Simulation summary

Task: estimate the RPBE + defect scattering theory result for P replacing Si in trimolybdenum silicide in Pm$\bar{3}$n (remark: not checked against measurements).
Answer: dilute-limit defect resistivity per at.% 0.431 μΩ cm per at.%

Q: What does PBEsol + non-self-consistent spin-orbit coupling on rescaled r²SCAN geometries give for a substrate-free layer, 0.42 nm thick, parallel to the (101) plane of iridium monosilicide in Pnma ([010] transport at 300 K, 6 atomic layers, two Ir-terminated surfaces with an as-cut outer Ir–Si interlayer distance of 0.21 Å) (remark: not checked against measurements; partly reconstructed from the ideal cut)?
A: The conductance per unit width in the ballistic limit (Fermi energy shifted by -0.2 eV) is 3.38 G₀/nm, the conductance per unit width in the ballistic limit (Fermi energy shifted by -0.1 eV) is 3.09 G₀/nm, the conductance per unit width in the ballistic limit (Fermi energy shifted by +0.1 eV) is 2.49 G₀/nm and the conductance per unit width in the ballistic limit (Fermi energy shifted by +0.2 eV) is 2.29 G₀/nm.

Task: estimate the rev-vdW-DF2 result for Ti_Co in CoSi(100) (Co/Si-terminated, site depth 4.3 Å).
Answer: vertical offset of Ti above the highest atoms of the clean substrate -4.26 Å, Ti displacement from the ideal lattice site 0.08 Å, distance between Ti and the closest Si atom 2.42 Å, distance between Ti and the closest Co atom 2.60 Å, Bader net atomic charge Q(Ti) 1.13 e and maximum host-atom displacement 0.24 Å

Task: estimate the LC-ωPBE-D3(BJ)/SMD//B3LYP-D4 result for germanium–fluorine bond hydrolysis in Ge(OH)$_{3}$-F by liquid water (in neat water with 3 additional explicit waters, associative route) (remark: this method missed its lab check).
Answer: Gibbs energy of activation at 25 °C taken as the largest increase from the reactants or any preceding minimum 41.8 kJ mol⁻¹ and log10 of the pseudo-first-order Eyring rate constant per bond in s⁻¹ at 25 °C in pure water 5.5

Q: What does r²SCAN+rVV10 give for Si-doped tetragonal ZrO$_{2}$ (P42/nmc) with 6.25% of the cation sites substituted (on a (111) polar-phase template at 0% epitaxial strain, in its own energetically favored orientation, one Zr$_{30}$Si$_{2}$O$_{64}$ quasirandom configuration)?
A: The mean Born effective charge on Si atoms is 3.87 e, the mean Born effective charge on Zr atoms is 5.39 e and the mean Born effective charge on O atoms is -2.65 e.

Task: estimate the r²SCAN+rVV10 with PBEsol's Born charges and ε∞ result for anatase TiO2 with 1 Dy for Ti and 1 F for O in 8 formula units (lowest arrangement found, stress-free, space group Cm, the ideal anatase cell's axes a ≤ b, single domain at 0 K and fixed strain) (remark: this method missed its lab check; the anatase cell is probably only metastable; a very soft mode makes the permittivity uncertain along one axis; functionals disagree over twofold along one direction; the cell is polar, so this may be a frozen ferroelectric's response).
Answer: mean static relative permittivity 85.0, static dielectric constant along a 40.9, static dielectric tensor component ε$_{bb}$ 190 and static dielectric tensor component ε$_{cc}$ 23.7

Task: estimate the HSE06 on r²SCAN geometries result for an O atom (bonded to 1 In and 2 Ga; 3.63 Å from the defect) at an O vacancy (charge +2; the missing O was bonded to 3 Ga; nearest metals Ga at 1.9 Å, Ga at 1.9 Å, Ga at 2.4 Å, Zn at 2.7 Å and Zn at 3.1 Å) in amorphous multicomponent oxide with In, Ga and Zn cations in a mole ratio of 1:3:2 (remark: such values missed their lab check; a learned potential made the glass).
Answer: nuclear quadrupole coupling constant C_Q of ¹⁷O 4.38 MHz

Q: What does r²SCAN+rVV10//rev-vdW-DF2 give for Al(N(CH3)2)Br2 adsorbed on Al-terminated Al3Ta(110) (remark: the same calculation in rev-vdW-DF2 missed its lab check)?
A: The binding energy to the surface (negative if bound) is -2.98 eV and the formation energy w.r.t. Al(s) + HBr(g) + CH$_{4}$(g) + NH$_{3}$(g) + H$_{2}$(g) is -3.36 eV.

Task: estimate the DFT-r2SCAN result for Mn at the coincidence interface of Mo(001) with TiN(001) (one solute atom per 0.79 nm², matched at 8:9 surface cells, rotated by 45°, TiN strained by -0.7% and -0.7%) (remark: not checked against measurements; an idealized interface, with no sites tried inside the TiN).
Answer: ΔE$_{seg}$^s, bulk Mo substitutional site → TiN fracture surface (negative if segregation is favored) 1.60 eV

Task: estimate the r²SCAN+rVV10 on rescaled r²SCAN geometries result for H bound to the Al vacancy in AlTa$_{2}$C in P6$_{3}$/mmc (H in 3-fold Ta coordination) (remark: not checked against measurements).
Answer: E$_{b}$ of interstitial H to the vacancy (no ZPE, E$_{b}$ > 0 for attraction) 1.23 eV and vacancy trap binding energy for the hydrogen interstitial (attraction positive, r2SCAN ZPVE included) 1.18 eV

Task: estimate the RPBE//r²SCAN+rVV10 result for the etch step (*Ge)(*GeH)GeF2 + HCl(g) → (*Ge)GeClF2 + *GeH2 (HCl breaking the Ge-Ge chain bond; once the site has reacted with 1 HF) on H/Ge(110) at a coverage of one H on every top-layer Ge atom (A$_{cell}$ = 1.36 nm²) (remark: r2SCAN+rVV10 missed its lab check on barriers).
Answer: activation barrier relative to the adsorbed reactants 1.67 eV, TS energy relative to isolated reactants 1.63 eV and reverse activation barrier 0.70 eV

Q: What does B2GP-PLYP-D3(BJ)//ωB97X-D3(BJ) give for gaseous MoCl(CO)2⁻ (triplet, anion of: dicarbonylchloromolybdenum) (remark: the singlet is spin-contaminated, so the true gap may differ much)?
A: The E(singlet) − E(triplet) is 0.13 eV.

Task: estimate the PBE0-D3(BJ)//ωB97X-D3(BJ) result for the gas-phase dissociative electron attachment e⁻ + Ru(allyl)Cl(CO)2 → Ru(allyl)Cl(CO)⁻ + CO (remark: not checked against measurements).
Answer: thermochemical threshold at 0 K -0.42 eV

Q: What does CCSD(T)//ωB97X-D3(BJ) give for the dissociative attachment process e + SiH$_{2}$BrI → I⁻ + SiH$_{2}$Br in the gas phase (remark: not checked against measurements)?
A: The thermochemical threshold at 0 K is 0.14 eV.

Task: estimate the r²SCAN+rVV10 result for anatase TiO2 with 2 Y for Ti and 1 Mo for Ti in 8 formula units (lowest arrangement found, stress-free, space group P1) (remark: not checked against measurements; the anatase cell is partly reconstructed).
Answer: avg. bond distance for Ti 1.927 Å, minimum Ti bond distance d$_{min}$ 1.840 Å, effective number of nearest neighbors around Ti 5.5, largest Ti displacement magnitude u$_{max}$ from ideal positions 0.78 Å, avg. bond distance for Y 2.297 Å and minimum Y bond distance d$_{min}$ 2.175 Å

Q: What does DFT-HSE06 give for a H–Ti defect pair (H$_{\mathrm{i}}$–Ti$_{\mathrm{Si}}$) in beta-silicon nitride in P6$_{3}$/m (charge -2, spin 1/2, about Cs symmetry, nucleus: Si with 4 N at 1.69 to 1.76 Å, 3.28 Å from the atom with the most spin, mean of 2 alike)?
A: The atomic spin population (Voronoi partitioning) is 0.005 electrons, the spin-up minus spin-down s occupation in the atom's PAW sphere is 0.003 electrons and the p-orbital spin population in the atom's PAW sphere is 0.002 electrons.

Q: What does HSE06 on r²SCAN+rVV10 geometries give for the 180° domain wall on the (100) plane in tetragonal PbTiO$_{3}$ (-1% in-plane biaxial strain, polar axis out of plane) (remark: not checked against measurements)?
A: The wall energy is 294.7 mJ/m².

Q: What does DFT-HSE06 give for the (012) twin boundary in monoclinic HfO2 (remark: not checked against measurements; a lower structure may exist; the cut leaves faces that lie above the crystal's plain ones; may depend on the cell's size; the boundary is a wide layer)?
A: The work of separation, W$_{sep}$ is 2.36 J m-2.

Q: What does rev-vdW-DF2 give for cyclo[CH$_{2}$CH$_{2}$CH$_{2}$CHCHCH]* → chd* + H* on Mo(110) (chd: 1,3-cyclohexadiene)?
A: The stretched C-H bond length in the TS geometry (bond breaking) is 1.50 Å, the abs(ν$_{imag}$) at the TS, rigid slab is 901 cm⁻¹, the net Bader charge on the adsorbate in the activated complex is -0.98 e and the ZPE correction to the forward barrier is -0.13 eV.

Q: What does r²SCAN+rVV10 give for the reaction Sr(Me2amd)2* → Sr vacancy + Sr(Me2amd)2(g) (Me2amd = N,N'-dimethylacetamidinate) at a top Sr atom (originally bonded to 7 F) on SrF$_{2}$(111) surface (1.29 nm² slab cell) (remark: not checked against measurements)?
A: The E$_{des}$ of the etch product is 4.96 eV.

Q: What does HISS give for non-defect Ga-O bond near the interface of a-InGaZnO$_{4}$ covered by a-Al$_{2}$O$_{3}$ (2.3 Å into the amorphous InGaZnO4 from interface 1, total charge 0, reaction: among the atoms of Ga-O + HF, a step that breaks Ga-O and O-H and forms O-H) (remark: one path at one site in one model; a more direct path may be much lower; not checked against measurements)?
A: The energy of the transition state with respect to the neutral site plus free HF is 0.38 eV.

Task: estimate the DFT-r2SCAN result for a Zn atom (bonded to 4 O; 3.77 Å from the defect) at an O vacancy (charge 0; the missing O was bonded to 1 Ga and 2 Zn; nearest metals Ga at 1.5 Å, Zn at 1.6 Å, Zn at 2.0 Å, Ga at 3.1 Å and Zn at 3.6 Å) in amorphous GaZnO_x (Ga/Zn = 1/2) (remark: not checked against measurements; a learned potential made the glass; with the core hole its sign may differ).
Answer: initial-state ΔBE(Zn 1s) vs. the Zn mean in the defect-free film 0.11 eV and initial-state Zn 1s core-level shift (CLS) from the same atom's binding energy in the pristine structure -0.12 eV

Q: What does HSE06 on r²SCAN geometries give for an O atom (bonded to 2 In and 1 Ga; to 3 In and 1 Ga without the defect; 3.06 Å from the defect) at interstitial H (charge +1; as a hydroxyl; nearest metals Ga at 2.4 Å, In at 2.6 Å, Zn at 2.7 Å, Zn at 2.7 Å and Ga at 2.9 Å) in melt-quenched amorphous InGaZnO$_{4}$ (quench rate 3 K/ps) (remark: such values missed their lab check; a learned potential made the glass)?
A: The nuclear quadrupole coupling constant C_Q of ¹⁷O is 6.14 MHz.

Q: What does r²SCAN+rVV10 give for the added Ru atom (originally bonded to 3 Ru) carrying 2 Cl and 1 CO on Ru(0001) with an adatom (1.57 nm² cell) (remark: a state may be metastable)?
A: The Bader atomic charge of Ru is 0.59 e, the net Bader charge of all ligands is -1.70 e, the outward atomic displacement of Ru is 0.34 Å, the shortest bond length between the Ru atom and the surface is 2.47 Å and the number of surface bonds retained by the Ru atom is 3.